Crystal, Space group, Method, Remark, Alloy formation enthalpy from the Ima2 parent compounds Ca₂Ga₂O₅ and Ca₂Al₂O₅ [meV atom⁻¹]
Ca4AlGa3O10, C2, N12, doubtful: it includes the strain energy of another functional's geometry, -5.202
ordered Ca₂Al₁.₅Ga₀.₅O₅, Cm, DFT (PBEsol), -, -5.317